First-principles data

With PBEsol, we obtain for HfO2:(Mg,W) in the polar Pca2₁ phase, on 3.12% and 3.12% of cation sites respectively (stress-free, one quasi-random Hf30MgWO64 cell, uniform polarization reversal through the tetragonal structure) (remark: not checked against measurements; the tetragonal structure is no minimum here, so the path may pass by others) a ferroelectric switching barrier of 70.0 meV per formula unit, a total energy change on polarization reversal with the dopant configuration frozen of -1.0 meV per formula unit and a P_sp (half the switching charge along c) of 53.7 μC/cm2.
With rev-vdW-DF2//r²SCAN+rVV10, we obtain for the etch reaction CoF2(s) + HCl(g) → CoFCl(g) + HF(g) of CoF2 (bulk) (P42/mnm) (remark: only r2SCAN+rVV10 has a lab check's verdict) a ΔE_overall per atom removed of 1.94 eV.
Calculations on phosphorus trapped by the silicon vacancy in NbSi2 (P6222, hexagonal) (P next to 5 Nb and 7 Si) with RPBE on rescaled r²SCAN geometries (remark: not checked against measurements) yield a binding energy E_b between the vacancy and the P interstitial (zero-point vibrations omitted, positive if binding is favourable) of 5.39 eV and a vacancy trap binding energy for the phosphorus interstitial (attraction positive, r2SCAN ZPVE included) of 5.40 eV.
Calculations on a single Pb atom adsorbed on Hf(0001) with PBEsol (remark: the same calculation in r2SCAN+rVV10 missed its lab check on metal adatoms) yield an E_ads (vs. isolated atom, negative = bound) of -4.079 eV.
Calculations on a free-standing [001] NW (diameter 1.06 nm) of TiSi (Pnma, orthorhombic) (30 atoms per repeat, as Ti15Si15) with r2SCAN (remark: not checked against measurements; magnetic here, unlike the bulk, perhaps spuriously) yield a formation energy per atom relative to the parent bulk crystal at 0 K of 0.682 eV atom⁻¹ and an effective surface energy γ_eff at 0 K (excess energy per nominal area) of 1.97 J m⁻².
Calculations on MoCp2 adsorbed on Si-terminated Mo5Si3(110) with r²SCAN+rVV10//rev-vdW-DF2 (remark: the same calculation in rev-vdW-DF2 missed its lab check) yield a formation energy, ΔE_form, using solid Mo, CH4 gas and H2 gas as references of 11.21 eV.
With HSE06-D3(BJ)//r²SCAN+rVV10 with a ωB97M-V cluster correction, we obtain for the etch step (*N)3Si(NH2) + HCl(g) → (*N)3SiCl + NH3(g) (HCl replacing NH2) on a-Si3N4 with 4.3 NH2/nm² and 4.3 NH/nm² (at the Si that starts bonded to N at 1.72, N at 1.75, N at 1.77 and N at 1.77 Å, whose 1.72 Å bond breaks, 1.16 nm² cell) (remark: r2SCAN+rVV10 missed its lab check on barriers; a higher saddle may lie on the way; its edge-sharing tetrahedra may be unusually reactive; one patch of a glass that a learned potential made; one site of one small amorphous model; the saddle covers only a later part of the step; the surface is metastable, as it has a lower form) a barrier height ΔE‡ above the adsorbed pre-reaction complex of 1.80 eV and an E(TS) − E(separated reactants) of 0.52 eV.
Calculations on the reaction I2* → 2 I* on Si-terminated MnP-type RhSi(011) (axes b < a < c) precovered with 8.8 Cl per nm² (1.58 nm² cell) with RPBE//rev-vdW-DF2 (remark: the saddle has no imaginary mode on a rigid slab) yield a reverse E_a relative to isolated adsorbed products of 1.51 eV.